First-principles data

DFT-LDA gives AlIn3SbP3 (Pm, No. 6) (remark: doubtful: it includes the strain energy of another functional's geometry) a formation energy of -0.20 eV/atom.
PBEsol+D4 predicts that Al2GaBAs4 (Pmm2) (remark: doubtful) has a mean electronic relative permittivity of 11.54 and a long-wavelength refractive index (mean over directions) of 3.398.